- ordered PbS0.6Te0.4 (space group R-3m): SOGGA (remark: doubtful) mean electron mass 0.13 m_e